- Ta (elemental tantalum) (space group Im-3m), strained +2.25% in shear between [001] and [110]: r²SCAN theoretical band gap 0.00 eV; vs expt.: unstrained Ta (Im-3m): band gap 0 eV (a metal, no gap)
- CdMg2S2Te (space group Cmc2_1), +4.5% equibiaxial strain in (001): HSE theoretical band gap 2.63 eV